Calculations on an O atom (neighbours Ga at 1.84 Å (which has 3 O), Ga at 1.93 Å (5 O), Zn at 2.10 Å (4 O), Zn at 2.17 Å (4 O); 2.33 Å from the defect) at an O vacancy (charge +1; the missing O was bonded to 1 Ga and 3 Zn; nearest metals Ga at 1.7 Å, Zn at 1.9 Å, Zn at 2.5 Å, Zn at 2.7 Å and Ga at 3.2 Å) in a-GaZnO (Ga:Zn = 1:5) with LAK on r2SCAN geometries (remark: not checked against measurements; a learned potential made the glass; this form is never the stable one in HSE06) yield a contact hyperfine parameter for O-17 of -62.0 MHz, a ¹⁷O hyperfine coupling A_xx (smallest-magnitude principal value) of -49.2 MHz, an intermediate-magnitude principal value of the ¹⁷O hyperfine tensor of -49.2 MHz and a ¹⁷O hyperfine principal value (largest in magnitude) of -87.6 MHz.